Simulation summary

Within PET-OMAD-S+D3(BJ) (machine-learned potential), CsKS in F4̄3m is found to have an average volume per atom of 36.3 Å³/atom.

Within HSE06@PBE, magnesium oxide (MgO) (-1.6% biaxial strain in the (001) plane) is found to have a calculated direct gap Eg,dir of 6.409 eV. In experiments on unstrained MgO (magnesia, Fm-3m), the band gap is 7.8 eV.